DFT results

r2SCAN meta-GGA predicts that Ag5S2F2 (C2/m) has a formation energy of -0.6 eV/atom.

r2SCAN meta-GGA gives tetragonal GaPd2Pt (P4/mbm) a formation energy of -0.5 eV/atom.

r2SCAN meta-GGA predicts that orthorhombic CuF6KZn (Imma) has a formation energy of -2.3 eV/atom.

r2SCAN meta-GGA predicts that orthorhombic AgAl4Cu8 (Pmm2) has a formation energy of -0.1 eV/atom.

r2SCAN meta-GGA gives orthorhombic ordered Cu3In0.5Al0.5 (Pmm2) a formation energy of -0.1 eV/atom.

r2SCAN+rVV10 gives Cs2RbUBr8 (P2/m) a formation energy of -1.7 eV/atom.

r2SCAN+U gives monoclinic CoNa2O6Pd2 (C2/m) a formation energy of -1.2 eV/atom.

r2SCAN meta-GGA gives Zr3RhPt2In2Al (Amm2) a formation energy of -0.9 eV/atom.

r2SCAN meta-GGA predicts that La3Co2Ge4 (C2/m) has a formation energy of -0.7 eV/atom.

r2SCAN+rVV10 predicts that monoclinic C4H14O6P2Sn (P21/c) has a formation energy of -0.8 eV/atom.

r2SCAN meta-GGA predicts that orthorhombic AuCaGe (Pnma) has a formation energy of -0.8 eV/atom.

r2SCAN meta-GGA predicts that orthorhombic Au5LaSi2 (Immm) has a formation energy of -0.4 eV/atom.

r2SCAN meta-GGA predicts that rhombohedral BaGaNi2 (R-3m) has a formation energy of -0.3 eV/atom.

r2SCAN+U gives monoclinic Fe2O8Sr3Y (Cm) a formation energy of -2.7 eV/atom.

r2SCAN meta-GGA gives Sc3VPt12 (P4/mmm) a formation energy of -1.0 eV/atom.

r2SCAN+rVV10 gives RbBa4P3O (I4/mcm) a formation energy of -1.5 eV/atom.

r2SCAN meta-GGA predicts that SrPt6Al12 (R-3m) has a formation energy of -0.9 eV/atom.

r2SCAN+rVV10 gives triclinic C17H14N4OS (P-1) a formation energy of 0.0 eV/atom.

r2SCAN meta-GGA predicts that orthorhombic Ba2La3Cu2CmO10 (Amm2) has a formation energy of -2.9 eV/atom.

r2SCAN meta-GGA gives tetragonal Ga6LaPt (P4/mmm) a formation energy of -0.6 eV/atom.

r2SCAN meta-GGA gives monoclinic B2KO6SrY (P21/m) a formation energy of -3.1 eV/atom.

r2SCAN meta-GGA predicts that Sc4NiAu3 (P4/mmm) has a formation energy of -0.7 eV/atom.

r2SCAN meta-GGA predicts that orthorhombic GePt8Sr2 (Amm2) has a formation energy of -0.7 eV/atom.

r2SCAN+rVV10 predicts that trigonal Br6KSrTb (P-31c) has a formation energy of -2.2 eV/atom.